{"formula": "MgI2", "sg": "R-3m", "case": "sheet, 1 layer", "xc": "HISS", "mean electron mass [m_e]": 0.37}
{"formula": "Sn4Ge4Se5Te3", "sg": "Pm", "xc": "r2SCAN-L", "mean electron mass [m_e]": 0.25}
{"formula": "CsAsH", "sg": "C2/m", "xc": "r2SCAN+D3(BJ)+SOC", "mean electron mass [m_e]": 0.48}
{"formula": "In3SeF7", "sg": "P3m1", "xc": "OFR2", "mean electron mass [m_e]": 0.56}
{"formula": "CsK2CdF5", "sg": "Immm", "xc": "LDA", "mean electron mass [m_e]": 0.58}
{"formula": "ZrSnSe4", "sg": "P21/m", "case": "sheet, 2 layers", "xc": "r2SCAN+rVV10", "mean electron mass [m_e]": 0.62}
{"formula": "CsKCa2Sb2", "sg": "P4mm", "xc": "GGA-PBEsol", "mean electron mass [m_e]": 0.60}
{"formula": "Mo2Se3Te", "sg": "C2/m", "xc": "rVV10", "remark": "doubtful", "mean electron mass [m_e]": 0.64}
{"formula": "U2SO3Cl4", "sg": "R3m", "xc": "r2SCAN+D3(BJ)", "remark": "doubtful", "mean electron mass [m_e]": 6.92}
{"formula": "KVCl6", "sg": "F-43m", "xc": "LDA", "remark": "doubtful", "mean electron mass [m_e]": 2.03}
{"formula": "FrCs2NbO4", "sg": "I-42m", "xc": "TASK", "mean electron mass [m_e]": 0.51}
{"formula": "Lu8O8H7F", "sg": "R3m", "xc": "r2SCAN+rVV10", "mean electron mass [m_e]": 0.85}
{"formula": "Fr4OCl2", "sg": "I4/mmm", "xc": "N12", "mean electron mass [m_e]": 0.35}
{"formula": "BiSbSTe2", "sg": "Cm", "xc": "rev-vdW-DF2", "mean electron mass [m_e]": 0.18}
{"formula": "zinc metasilicate", "sg": "Pnma", "xc": "GGA-PBEsol", "mean electron mass [m_e]": 0.32}
{"formula": "SrFeRuO6", "sg": "P312", "xc": "MGGAC", "remark": "doubtful", "mean electron mass [m_e]": 3.54}